{"formula": "C10H5F5Fe", "sg": "P2_1/m, No. 11", "xc": "r²SCAN+rVV10", "conduction-band effective mass [m_0]": 2.50}
{"formula": "GaNaO4Si", "sg": "P6_3, No. 173", "xc": "r²SCAN", "pressure derivative of the band gap [meV/GPa]": 59.5, "theoretical volume deformation potential of the band gap a_V [eV]": -3.15, "theoretical logarithmic volume derivative of the minimum direct bandgap [eV]": -3.15, "bulk modulus [GPa]": 52.9}